Simulation summary

Compound; Symmetry; Case; Functional; Remark; Result
ZnBi2F12; -; V(F)^0 defect (site 3 of 6) in a sheet, 30-site supercell; DFT-r2SCAN; doubtful; ionization energy 8.34 eV
tribarium silicate; I4/mcm; Cr(Si) defect, sublattice concentration 1/4; mBEEF; doubtful: it includes the strain energy of another functional's geometry; substitutional energy 3.51 eV
Ti5Ru2C3; R-3m; Ru(Ti)^0 defect (site 3 of 3), 40-site supercell; DFT-PBEsol; -; electronic DOS in a window of about ±0.4 eV centered on the Fermi energy 0.535 states/eV per atom
La2CoIr3; R-3m; -; DFT-r2SCAN; -; heat of formation -0.57 eV per atom
BaCo2Ga5 (010); Immm; d_slab = 13.7 Å; DFT-r2SCAN; -; E_vac − E_F 3.74 eV
AgSbS; Pnma; O(S) defect, sublattice concentration 1/8; DFT-HSE06; -; substitutional energy -0.23 eV
WMoSSe3; P-6m2; -; GFN1-xTB (tight binding); doubtful: it relaxed to a cell whose proportions differ from the given one's by over 8%; "computed largest E_g near the Fermi energy 1.105 eV; computed ε(lowest unoccupied) − ε(highest occupied) 1.105 eV"
Co2Ag3Cu; P3m1; -; BEEF-vdW; -; computed electronic band gap 0.00 eV